Computed values

compound  system  method  remark  widest C–Sn–N angle [deg]
gaseous SnMe3(NSi2H6)⁻  doublet, anion of: (disilylamido)trimethyltin  ωB97X-D3(BJ)  the ion is at best metastable  164